Computed values

When the gas-phase ion-pair formation e⁻ + SiF2(OSiMe3) → SiF2⁻ + OSiMe3⁺ (rearranged) + e⁻ is calculated with B2GP-PLYP-D3(BJ)//ωB97X-D3(BJ) (remark: not checked against measurements), the 0 K thermochemical limit for the reaction is 9.46 eV.